DFT results

α-Al2O3 (space group R-3c, rhombohedral), nearest-neighbor Cl_O–La_Al pair, charge 0, spin 1/2, about C1 symmetry, nucleus: Al with 6 O at 1.80 to 2.03 Å, 4.9 Å from the atom with the most spin
functional: DD-PBE0 on HSE06 geometries
remark: this charge is never the stable one; the isotropic part lacks core polarization
a_iso(²⁷Al): 36.5 MHz
²⁷Al anisotropic hyperfine constant b (A∥ = a + 2b): 1.37 MHz

2H-AlN, nearest-neighbor Ge_Al–Li_Al pair, charge +1, spin 1, about C1 symmetry, nucleus: Al with 4 N at 1.86 to 1.89 Å, 1.89 Å from the atom with the most spin
functional: HSE06
remark: the ground state is unsure; the isotropic part lacks core polarization
a_iso(²⁷Al): -13.8 MHz
²⁷Al anisotropic hyperfine constant b (A∥ = a + 2b): 0.53 MHz

monoclinic HfO2 (space group P21/c), Al on Hf's site next to W on Hf's site, charge -2, spin 3/2, about C1 symmetry, nucleus: Al with 6 O at 1.86 to 2.18 Å, part of the defect, 3.79 Å from the atom with the most spin
functional: HSE06
remark: the isotropic part lacks core polarization
a_iso(²⁷Al): 5.99 MHz
²⁷Al anisotropic hyperfine constant b (A∥ = a + 2b): 0.49 MHz